Crystal & Symmetry & Case & Functional & Remark & Result \\
\hline
C-type yttrium oxide & - & silicon incorporated on the oxygen sublattice (Si_O) & DFT-r2SCAN & this charge state isn't settled & local magnetic moment on the Si atom in charge state +5, within its PAW sphere 0.00 μB; local magnetic moment on the Si atom in charge state +3, within its PAW sphere 0.02 μB \\
c-boron nitride & - & silicon incorporated on the nitrogen sublattice (Si_N) & DFT-r2SCAN & the spin is unsure; this charge state isn't settled & local magnetic moment on the Si atom in charge state +1, within its PAW sphere 0.39 μB \\
t-zirconia & - & silicon incorporated on the zirconium sublattice (Si_Zr) & DFT-r2SCAN & this charge state isn't settled & local magnetic moment on the Si atom in charge state +3, within its PAW sphere 0.00 μB \\
α-AlF3 & R-3c & interstitial Si & DFT-r2SCAN & the spin is unsure; a lower state may be missing; this charge state isn't settled & local magnetic moment on the Si atom in charge state -1, within its PAW sphere 0.28 μB \\
tungstenite (tungsten disulfide) & P63/mmc & silicon interstitial (Si_i) & r2SCAN+rVV10 & the spin is unsure; a lower state may be missing; this charge state isn't settled & local magnetic moment on the Si atom in charge state +1, within its PAW sphere 0.11 μB \\